r2SCAN meta-GGA predicts that La2Pd4GaGe3 (P-4m2) has a r2SCAN square-wire resistivity ρ (w = 8 nm, T = 300 K, any SOC correction included) of 53.4 μΩ·cm, a τ_Drude (300 K, r2SCAN, SOC-corrected where applicable) of 5.1 fs, a phonon-limited resistivity at 77 K from the Ziman formula (r2SCAN, including any spin-orbit correction) of 10.81 μΩ·cm, a ħω_p (r²SCAN) of 4.27 eV, a (1/ρ)(dρ/dT) of the phonon-limited resistivity at 300 K in r2SCAN with any SOC correction of 0.345 % per K and a ratio of worst-direction to best-direction resistivity in r2SCAN, after any SOC correction of 2.13. r2SCAN meta-GGA gives SmNbB4 (P6/mmm) a r2SCAN square-wire resistivity ρ (w = 8 nm, T = 300 K, any SOC correction included) of 23.4 μΩ·cm, a τ_Drude (300 K, r2SCAN, SOC-corrected where applicable) of 30.4 fs, a phonon-limited resistivity at 77 K from the Ziman formula (r2SCAN, including any spin-orbit correction) of 0.63 μΩ·cm, a bare plasma frequency from the r2SCAN functional, after any correction for spin-orbit effects of 4.39 eV, a (1/ρ)(dρ/dT) of the phonon-limited resistivity at 300 K in r2SCAN with any SOC correction of 0.489 % per K and a ratio of the largest to the smallest principal resistivity of 1.96.